- ZnSiN$_{2}$ [P2$_{1}$/c]: GGA-PBE mass density 4.530 g/cc, average nearest-neighbor distance 1.814 Å, unit cell dimension a 5.369 Å, b 6.264 Å, lattice parameter c 5.301 Å, cell angle beta (conventional cell) 92.48 degrees
- GaScO$_{3}$ [R32]: GGA-PBEsol mass density 5.076 g/cc, average nearest-neighbor distance 1.992 Å, unit cell dimension a 5.147 Å, lattice parameter c 13.92 Å, mean bond length at the Ga site for 6-fold coordination 2.026 Å
- zinc-blende Si$_{0.5}$Ge$_{0.5}$: GGA-PBEsol mass density 3.936 g/cc, average nearest-neighbor distance 2.399 Å, mean bond length at the Si site for 4-fold coordination 2.399 Å, mean bond length at the Ge site for 4-fold coordination 2.399 Å
- Li$_{2}$N$_{2}$SO$_{5}$ [C2]: LDA mass density 2.398 g/cc, average nearest-neighbor distance 1.437 Å, unit cell dimension a 8.690 Å, b 4.820 Å, lattice parameter c 5.882 Å, cell angle beta (conventional cell) 120.1 degrees
- CdRb$_{2}$I$_{3}$Cl [Immm]: GGA-PBEsol mass density 4.175 g/cc, average nearest-neighbor distance 3.044 Å, unit cell dimension a 5.271 Å, b 5.817 Å, lattice parameter c 18.15 Å, mean nearest-neighbour distance of Cl 2.636 Å
- PdNi$_{3}$Fe$_{4}$B$_{8}$ [Cm]: GGA-PBE mass density 7.465 g/cc, average nearest-neighbor distance 1.964 Å, unit cell dimension a 7.993 Å, b 6.193 Å, lattice parameter c 5.325 Å, cell angle beta (conventional cell) 90.89 degrees
- AlGa$_{2}$YN$_{4}$ [Cmm2]: GGA-PBE mass density 4.998 g/cc, average nearest-neighbor distance 1.976 Å, unit cell dimension a 6.753 Å, b 13.26 Å, lattice parameter c 4.621 Å, mean bond length at the Y site for 4-fold coordination 2.214 Å
- ordered ZnSe$_{0.5}$S$_{0.5}$ [P$\bar{4}$m2]: GGA-PBEsol mass density 4.846 g/cc, average nearest-neighbor distance 2.358 Å, mean bond length at the S site for 4-fold coordination 2.337 Å, mean bond length at the Se site for 4-fold coordination 2.421 Å
- InBi$_{2}$SbTeSe$_{5}$ [Cm]: PBE+D3(BJ) mass density 6.921 g/cc, average nearest-neighbor distance 2.815 Å, unit cell dimension a 19.31 Å, b 4.120 Å, lattice parameter c 7.143 Å, cell angle beta (conventional cell) 96.47 degrees
- ordered Al$_{0.25}$In$_{0.5}$Ga$_{0.25}$P [P$\bar{4}$2m]: GGA-PBEsol mass density 4.118 g/cc, average nearest-neighbor distance 2.418 Å, unit cell dimension a 5.653 Å, lattice parameter c 5.681 Å, mean bond length at the In site for 4-fold coordination 2.524 Å, mean bond length at the Al site for 4-fold coordination 2.385 Å
- IrTeSe [Cm]: r²SCAN mass density 10.09 g/cc, average nearest-neighbor distance 2.551 Å, unit cell dimension a 19.39 Å, b 3.904 Å, lattice parameter c 5.202 Å, cell angle beta (conventional cell) 90.16 degrees
- ordered ZrGe$_{0.5}$Si$_{0.5}$O$_{4}$ [P2/m]: r²SCAN mass density 5.301 g/cc, average nearest-neighbor distance 1.891 Å, unit cell dimension a 4.615 Å, b 3.020 Å, lattice parameter c 9.243 Å, cell angle beta (conventional cell) 91.62 degrees
- SnGeSi$_{22}$ [P1]: GGA-PBEsol mass density 2.703 g/cc, average nearest-neighbor distance 2.359 Å, unit cell dimension a 6.724 Å, b 7.777 Å, lattice parameter c 10.27 Å, mean bond length at the Ge site for 4-fold coordination 2.397 Å
- D03-ordered CoFe$_{3}$: GGA-PBE mass density 8.167 g/cc, average nearest-neighbor distance 2.464 Å, unit cell dimension a 5.690 Å, mean bond length at the Fe site for 8-fold coordination 2.464 Å, mean bond length at the Co site for 8-fold coordination 2.464 Å
- Cs2LiSbIBr5 [Cm]: GGA-PBE mass density 3.796 g/cc, average nearest-neighbor distance 2.890 Å, unit cell dimension a 8.067 Å, b 7.971 Å, lattice parameter c 12.53 Å, cell angle beta (conventional cell) 90.50 degrees
- ordered In$_{0.5}$Al$_{0.5}$GaO$_{3}$ [R3]: GGA-PBE mass density 6.024 g/cc, average nearest-neighbor distance 1.949 Å, unit cell dimension a 5.118 Å, lattice parameter c 13.75 Å, mean bond length at the Ga site for 6-fold coordination 2.040 Å, mean bond length at the Al site for 6-fold coordination 1.952 Å
- Pt$_{6}$Si$_{2}$Ge [P$\bar{6}$]: GGA-PBEsol mass density 16.39 g/cc, average nearest-neighbor distance 2.461 Å, unit cell dimension a 6.543 Å, lattice parameter c 3.551 Å, mean bond length at the Ge site for 9-fold coordination 2.654 Å, mean bond length at the Si site for 9-fold coordination 2.533 Å
- Zn2Cd2SSeTe2 [Pm]: GGA-PBEsol mass density 5.523 g/cc, average nearest-neighbor distance 2.526 Å, unit cell dimension a 7.382 Å, b 4.238 Å, lattice parameter c 14.06 Å, cell angle beta (conventional cell) 99.47 degrees
- Na$_{6}$AsPSe$_{8}$ [P$\bar{4}$]: GGA-PBEsol mass density 3.790 g/cc, average nearest-neighbor distance 2.541 Å, unit cell dimension a 7.254 Å, lattice parameter c 7.290 Å, mean bond length at the As site for 4-fold coordination 2.348 Å, mean bond length at the P site for 4-fold coordination 2.231 Å
- ordered BiSbSe$_{1.5}$TeS$_{0.5}$ [Pm]: PBE+D3(BJ) mass density 6.934 g/cc, average nearest-neighbor distance 2.909 Å, unit cell dimension a 7.177 Å, b 4.140 Å, lattice parameter c 9.853 Å, cell angle beta (conventional cell) 104.1 degrees
- In4Ga2PNAs4 [C222]: GGA-PBE mass density 5.329 g/cc, average nearest-neighbor distance 2.400 Å, unit cell dimension a 5.804 Å, b 17.43 Å, lattice parameter c 5.811 Å, mean bond length at the P site for 4-fold coordination 2.604 Å
- Ga4AlSb2As3 [Cm]: r²SCAN mass density 5.117 g/cc, average nearest-neighbor distance 2.498 Å, unit cell dimension a 21.51 Å, b 4.146 Å, lattice parameter c 5.855 Å, cell angle beta (conventional cell) 105.7 degrees
- Co$_{3}$PtPd$_{2}$O$_{6}$ [C2/m]: GGA-PBEsol mass density 9.349 g/cc, average nearest-neighbor distance 1.909 Å, unit cell dimension a 4.870 Å, b 8.434 Å, lattice parameter c 6.107 Å, cell angle beta (conventional cell) 105.4 degrees
- Mg2Zn3CdO6 [Cm]: r²SCAN mass density 5.021 g/cc, average nearest-neighbor distance 1.980 Å, unit cell dimension a 17.07 Å, b 3.268 Å, lattice parameter c 5.696 Å, cell angle beta (conventional cell) 109.4 degrees